First-principles data

Calculations on the (10-11) hexagonal VCo6Ge6 surface [No. 191] (11.2 Å thick) with DFT (PBEsol) yield a magnetic moment per atom of 0.08 Bohr magnetons per atom. With DFT (PBEsol), we obtain for a neutral F interstitial in SnHfGe2O7 [C2] (33-atom cell) a total spin magnetic moment of the cell of 1 μ_B and a max. atomic spin moment m_s of 0.211 μ_B. With DFT (PBEsol), we obtain for the (110) tetragonal Ta3V2C5 surface [No. 139] (4.3 Å thick) a surface energy per unit area of 1.86 J/m2. With DFT-LDA, we obtain for an Al dopant on a Zn site in rhombohedral ZnGeSn2O6 [No. 146] (site fraction 1/4) (remark: doubtful: the cells may differ in a second way, such as a distortion that only some of them made, so their differences needn't come from the stated change) a calculated widest DOS gap near the Fermi level E_F of 0.553 eV.